RP Sr₄Zr₃O₁₀, (001) film at 0% biaxial strain, space group P21/c, the ideal Ruddlesden-Popper cell's axes a ≤ b by r2SCAN+rVV10 (remark: not checked against measurements; the Ruddlesden-Popper cell can't hold tilts that may lower it) => lattice parameter along the a axis 4.107 Å, b-axis lattice constant 4.107 Å, unit-cell edge length c 29.092 Å, formula-unit volume 245.32 Å³, average bond angle at anions shared by neighboring octahedra 157.0 °, greatest deviation of any interaxial angle from 90° 0.3 °
an adlayer of iPr-dad on Al-terminated NiAl(100), 1.49 nm² cell, iPr-dad: 1,4-diisopropyl-1,4-diazabutadiene by r2SCAN+rVV10//rev-vdW-DF2 (remark: not checked against measurements; a forced packing, past saturation) => average adsorption energy per adsorbate at a coverage of 2.7 nm⁻² (negative if bound) -2.82 eV
a shorted capacitor of monoclinic (P21/c) HfO2 (001) between Ru(0001) electrodes, 8 cation planes thick, clamped to the polar phase's lattice, twofold axis a along the polar phase's long axis, hcp Ru strained to fit the film, abrupt single-domain model by r2SCAN+rVV10 (remark: not checked against measurements; the electrode is strained by up to 6.4%) => total energy referenced to the corresponding polar-phase capacitor -22 meV per formula unit, interface and electrostatic-field part of the energy difference from the polar capacitor 0.17 J m-2
C (space group Fd-3m), Be on C's site next to Mg on C's site, in its lowest form at each charge by DD-r2SCAN => charge-state transition level (2-/1-) referenced to the VBM 3.27 eV, pressure dependence of the (-1/-2) level above EV, d(ET − EV)/dP 3 meV/GPa, ∂(E_CBM − ε(-1/-2))/∂P 2 meV/GPa